Within DFT-LDA, Ta2O5 (#12) (initial space group C2/m) is found to have a minimum distance from Ta to any other atom of 1.891 angstrom.

Within DFT (PBEsol), M'-type YTaO4 (relaxed from the Pc structure) is found to have a minimum distance from Ta to any other atom of 1.876 angstrom.

Within DFT (PBEsol), LuTaO4 (#7) is found to have a minimum distance from Ta to any other atom of 1.902 angstrom.

Within DFT (PBEsol), wolframite-type ScTaO4 (P2/c) is found to have a minimum distance from Ta to any other atom of 1.897 angstrom.